First-principles data

Formula; Space group; Case; Functional; Remark; Result
Nb2Mo; I4/mmm, No. 139; -; GGA-PBEsol; -; "resistivity times mean free path, ρλ (mean over directions) 5.886 10⁻¹⁶ Ω m²; resistivity times mean free path, ρλ (in the basal plane) 5.451 10⁻¹⁶ Ω m²; resistivity times mean free path, ρλ (along c) 7.003 10⁻¹⁶ Ω m²; Poisson's ratio (Hill average) 0.367; longitudinal speed of sound in a polycrystal 5.598 km/s; transverse speed of sound in a polycrystal 2.567 km/s"
LaZnAs; P3m1, No. 156; -; r²SCAN; -; volume 23.2 Å³/atom
ThSi2-type YSi2; I4_1/amd, No. 141; +1.5% (001) biaxial strain, out-of-plane dimension fixed; r²SCAN; -; "density of states within about 0.2 eV of the Fermi level 0.424 states/eV per atom; energy relative to the unstrained cell 5.257 meV/atom; mean in-plane stress, positive in tension 2.761 GPa"
Sc5GaN6; Pmmm, No. 47; -; vdW-DF3-opt1; -; theoretical smallest direct gap 0.287 eV
CaP2N4; Cc, No. 9; -; r2SCAN+D4; -; hole mass (harmonic mean over directions) 1.236 m_e
TaPd; Pmma, No. 51; -; PBEsol+DMFT; -; "largest lasting moment of a d shell in the paramagnet 0.029 μB; largest instantaneous moment of a d shell 0.843 μB; mass enhancement of the quasiparticles 1.011"
MgCo2B2; I4/mmm; -; DFT-LDA; -; volume 9.3 Å³/atom
WC-type NbN; P-6m2; -; SOGGA; -; density of states within about 0.2 eV of the Fermi level 0.123 states/eV per atom
Sr2AgSn3; Cm; -; rev-vdW-DF2; -; formation energy -0.46 eV/atom
Y3Sc2GaN6; P3m1, No. 156; -; r²SCAN; -; formation energy -1.66 eV/atom
CeSnO4; P4/mmm, No. 123; m/n superlattice, m = 1, n = 1; LAK; doubtful; hole mass (harmonic mean over directions) 1.446 m_e
Ti2MoS5Se; P3m1, No. 156; -; DFT-LDA; -; formation energy -1.24 eV/atom
BaCdAsH; P4/nmm, No. 129; -; HSE; -; volume 23.3 Å³/atom
CdIn2SiN4; I-42m, No. 121; under 15 GPa pressure; DSH; -; theoretical band gap 2.22 eV
Cs3ReO4; I-42m; -; GGA-PBEsol; doubtful: two programs disagree under PBEsol; birefringence (extraordinary less ordinary index) -0.045
Hf2ZrIn3; Cmmm, No. 65; -; r²SCAN; -; lowest optical phonon at the zone centre (negative if imaginary) 106.0 cm⁻¹
FeIrRhGe; F-43m, No. 216; -; MS-PBEl; -; magnetic moment 0.88 μB/atom
Na2Li2SrP2; R-3m, No. 166; -; vdW-DF-cx; -; electron effective mass 0.39 m_e
HfMoSn2S8; C2/m, No. 12; under biaxial strain of +1.5% in the (010) plane; optB88-vdW; -; volume 23.7 Å³/atom
Na4SSe; R-3m, No. 166; -; mBJ; -; theoretical band gap 4.36 eV
Zr6CuIn; Pm-3, No. 200; -; r²SCAN; -; "density 7.098 g/cm³; mean distance to the nearest neighbour 2.804 Å; lattice constant a 5.537 Å; mean distance from the Cu site to its 12 nearest neighbours 3.082 Å"
CsVS2; C2/c, No. 15; -; GGA-PBEsol; -; formation energy -1.15 eV/atom
LaIrCu; Imma; -; GGA-PBEsol; -; formation energy -0.45 eV/atom
TiSi3C4; R3m, No. 160; -; GGA-PBEsol; -; "elastic constant C13 84.37 GPa; elastic constant C33 454.0 GPa; elastic constant C44 32.06 GPa; Poisson's ratio (Hill average) 0.318"
Ta5Mo; Cmmm, No. 65; -; PET-OMat-S (machine-learned potential); -; volume 17.8 Å³/atom
Ba2SrS3; Immm, No. 71; -; DD-r2SCANH; -; theoretical smallest direct gap 3.919 eV
La2NiZn; Amm2; +3% biaxial strain in the (001) plane; HISS; -; lowest optical phonon at the zone centre (negative if imaginary) 45.19 cm⁻¹
Be4CdTe5; I-4m2; -; TM; -; hole mass (harmonic mean over directions) 0.342 m_e
Mo4Al3; P6/mmm, No. 191; -; r²SCAN; -; "density 7.421 g/cm³; mean distance to the nearest neighbour 2.552 Å; lattice constant a 5.000 Å; lattice constant c 4.803 Å; mean distance from the Mo site to its first shell of neighbours 2.915 Å"
LiBeP; R-3m, No. 166; -; evGW@r2SCAN; -; theoretical smallest direct gap 3.503 eV
CaLaGa4; Imm2; -; HISS; -; elastic Debye temperature 300.6 K
InAlSb2; P3m1, No. 156; -; SCAN; -; volume 31.9 Å³/atom